Task: estimate the PET-OMat-S (machine-learned potential) result for hexagonal In1 N2 S1 Ti4 in P-6m2 (ε_biax = -1.2% in the (11-20) plane).
Answer: atomic volume 13.2 Å3/atom